DFT results

Task: estimate the DFT (r2SCAN) result for the (100) surface of Fr3OI (space group Pm-3m).
Answer: surface energy 0.1 J/m²